Calculated properties

gas-phase ion-pair formation e⁻ + MeC≡CMe → CH3CC⁻ + CH3⁺ + e⁻, parent molecule: 2-butyne; B2GP-PLYP-D3(BJ)//ωB97X-D3(BJ) (remark: not checked against measurements); reaction threshold energy from thermochemistry at 0 K 12.43 eV
gas-phase ion-pair formation e⁻ + GeMeEt → GeMe⁺ + C2H5⁻ + e⁻; CCSD(T)//ωB97X-D3(BJ) (remark: not checked against measurements); reaction threshold energy from thermochemistry at 0 K 9.83 eV
the gas-phase dissociative electron attachment e⁻ + BMe2(OSiH3) → BMe(OSiH3) + CH3⁻; r²SCAN-D4//ωB97X-D3(BJ) (remark: not checked against measurements); reaction threshold energy from thermochemistry at 0 K 4.16 eV
dissociative electron attachment to gas-phase WOF yielding WO⁻ + F; PBE0-D3(BJ)//ωB97X-D3(BJ) (remark: not checked against measurements); reaction threshold energy from thermochemistry at 0 K 4.93 eV
gas-phase DEA channel P(CF₃)₂ + e⁻ → P(CF₃) + CF₃⁻; B2GP-PLYP-D3(BJ)//ωB97X-D3(BJ) (remark: not checked against measurements); reaction threshold energy from thermochemistry at 0 K 1.01 eV
gas-phase dissociative ionization e⁻ + TaCl5(NHMe2) → TaCl4(NHMe2)⁺ + Cl + 2 e⁻; PBE0-D3(BJ)//ωB97X-D3(BJ) (remark: not checked against measurements); reaction threshold energy from thermochemistry at 0 K 10.21 eV
dissociative ionization of gas-phase IrCl(CO)₃ by electron impact to give Ir(CO)₃⁺ + Cl + 2e⁻; B2GP-PLYP-D3(BJ)//ωB97X-D3(BJ) (remark: not checked against measurements); reaction threshold energy from thermochemistry at 0 K 11.73 eV
gas-phase ion-pair formation e⁻ + SbH2Ph → SbH2⁻ + Ph⁺ + e⁻; PBE0-D3(BJ)//ωB97X-D3(BJ) (remark: not checked against measurements); reaction threshold energy from thermochemistry at 0 K 9.69 eV
electron-attachment-induced cleavage of vapor-phase AlCl₂(AsH₃) into neutral AlCl(AsH₃) and the atomic chlorine anion; CCSD(T)//ωB97X-D3(BJ) (remark: not checked against measurements); reaction threshold energy from thermochemistry at 0 K -0.22 eV
gas-phase ion-pair formation e⁻ + Cu(acac)(CNMe) → Cu(acac)⁺ + CNMe⁻ (as loosely held pieces) + e⁻, CNMe: methyl isocyanide, acac: acetylacetonato; ωB97M-V//ωB97X-D3(BJ) (remark: not checked against measurements; the double hybrid and the other functionals disagree); reaction threshold energy from thermochemistry at 0 K 9.63 eV
gas-phase ion-pair formation e⁻ + Hf(OiPr) → Hf⁺ + OiPr⁻ + e⁻; r²SCAN-D4//ωB97X-D3(BJ) (remark: not checked against measurements; an atom's spin-orbit lowering may be too small); reaction threshold energy from thermochemistry at 0 K 10.10 eV
electron-induced cleavage of a free W(C₆H₆)(CO)₃ molecule into neutral W(C₆H₆)(CO)₂, the CO⁺ fragment ion and 2 outgoing electrons; PBE0-D3(BJ)//ωB97X-D3(BJ) (remark: not checked against measurements); reaction threshold energy from thermochemistry at 0 K 16.76 eV
electron-induced cleavage of a free Ge(GeH₃)Cl₃ molecule into neutral GeCl₃, the GeH₃⁺ fragment ion and 2 outgoing electrons; PBE0-D3(BJ)//ωB97X-D3(BJ) (remark: not checked against measurements); reaction threshold energy from thermochemistry at 0 K 10.83 eV
gas-phase dissociative ionization e⁻ + MoCp2H → MoCpH + Cp⁺ + 2 e⁻; r²SCAN-D4//ωB97X-D3(BJ) (remark: not checked against measurements; a ground state's spin is unsure); reaction threshold energy from thermochemistry at 0 K 13.01 eV
gas-phase dissociative electron attachment e⁻ + SiH3(dmp) → SiH3 + dmp⁻, dmp: 3-dimethylaminopropyl; CCSD(T)//ωB97X-D3(BJ) (remark: not checked against measurements); reaction threshold energy from thermochemistry at 0 K 3.59 eV
gas-phase ion-pair formation e⁻ + SiMe3(NH2) → SiMe2(NH2)⁺ + CH3⁻ + e⁻; r²SCAN-D4//ωB97X-D3(BJ) (remark: not checked against measurements); reaction threshold energy from thermochemistry at 0 K 9.47 eV
gas-phase dissociative ionization e⁻ + TiCp(NH2)2 → TiCp(NH2) + NH2⁺ + 2 e⁻; PBE0-D3(BJ)//ωB97X-D3(BJ) (remark: not checked against measurements); reaction threshold energy from thermochemistry at 0 K 14.87 eV
the gas-phase dissociative electron attachment e⁻ + GaH(OEt) → GaH⁻ + OEt; B2GP-PLYP-D3(BJ)//ωB97X-D3(BJ) (remark: not checked against measurements; a structure keeps a stray imaginary mode); reaction threshold energy from thermochemistry at 0 K 2.35 eV
the gas-phase dissociative ionization e⁻ + TiCp2 → TiCp⁺ + Cp + 2 e⁻; r²SCAN-D4//ωB97X-D3(BJ) (remark: not checked against measurements); reaction threshold energy from thermochemistry at 0 K 10.21 eV
dissociative ionization of gas-phase CoF₂(OH) by electron impact to give CoF(OH)⁺ + F + 2e⁻; B2GP-PLYP-D3(BJ)//ωB97X-D3(BJ) (remark: not checked against measurements); reaction threshold energy from thermochemistry at 0 K 13.16 eV
the gas-phase dissociative electron attachment e⁻ + InMe2(NSi2H6) → InMe2 + NSi2H6⁻; CCSD(T)//ωB97X-D3(BJ) (remark: not checked against measurements); reaction threshold energy from thermochemistry at 0 K 0.79 eV
gas-phase dissociative electron attachment e⁻ + C2F5CH=CH2 → CH2CHCF2⁻ + CF3, parent molecule: 3,3,4,4,4-pentafluoro-1-butene; ωB97M-V//ωB97X-D3(BJ) (remark: not checked against measurements); reaction threshold energy from thermochemistry at 0 K 2.94 eV
gas-phase dissociative electron attachment e⁻ + SnH2(NMe2) → SnH(NMe2)⁻ + H; ωB97M-V//ωB97X-D3(BJ) (remark: not checked against measurements); reaction threshold energy from thermochemistry at 0 K 0.89 eV
dissociative electron attachment to gas-phase TaCl₄(O₂CH) yielding TaCl₃(O₂CH)⁻ + Cl; PBE0-D3(BJ)//ωB97X-D3(BJ) (remark: not checked against measurements; a ground state's spin is unsure); reaction threshold energy from thermochemistry at 0 K 2.18 eV
gas-phase dissociative ionization e⁻ + ZnH(tBu) → ZnH⁺ + tBu + 2 e⁻; ωB97M-V//ωB97X-D3(BJ) (remark: not checked against measurements); reaction threshold energy from thermochemistry at 0 K 10.34 eV
gas-phase dissociative ionization e⁻ + BMe(NMe3) → BMe + NMe3⁺ + 2 e⁻; PBE0-D3(BJ)//ωB97X-D3(BJ) (remark: not checked against measurements); reaction threshold energy from thermochemistry at 0 K 8.19 eV
gas-phase dissociative electron attachment e⁻ + AlCl(NEtMe) → Al(NEtMe) + Cl⁻; ωB97M-V//ωB97X-D3(BJ) (remark: not checked against measurements); reaction threshold energy from thermochemistry at 0 K -0.40 eV
electron-attachment-induced cleavage of vapor-phase SiCl₃(SH) into neutral SiCl₂(SH) and the atomic chlorine anion; ωB97M-V//ωB97X-D3(BJ) (remark: not checked against measurements); reaction threshold energy from thermochemistry at 0 K 1.11 eV
the gas-phase ion-pair formation e⁻ + ZrF2(OH)2 → ZrF(OH)2⁺ + F⁻ + e⁻; B2GP-PLYP-D3(BJ)//ωB97X-D3(BJ) (remark: not checked against measurements); reaction threshold energy from thermochemistry at 0 K 10.17 eV
gas-phase electron-impact dissociative ionization Mo(OH) + e⁻ → Mo⁺ + OH + 2e⁻; B2GP-PLYP-D3(BJ)//ωB97X-D3(BJ) (remark: not checked against measurements); reaction threshold energy from thermochemistry at 0 K 10.62 eV
electron-attachment-induced cleavage of vapor-phase MoCl₂(CO) into neutral MoCl(CO) and the atomic chlorine anion; CCSD(T)//ωB97X-D3(BJ) (remark: not checked against measurements; a ground state's spin is unsure); reaction threshold energy from thermochemistry at 0 K -0.04 eV
dissociative ionization of gas-phase MoO₂Cl₂(OH₂) by electron impact to give MoO₂Cl(OH₂)⁺ + Cl + 2e⁻; PBE0-D3(BJ)//ωB97X-D3(BJ) (remark: not checked against measurements); reaction threshold energy from thermochemistry at 0 K 11.28 eV